Computed values

We ran GGA-PBEsol on a neutral O vacancy (site 5 of 7) in Mg2Nb2O7 (space group P-1) (44-atom cell, from the pure elements) and found that its defect formation energy is 5.56 eV.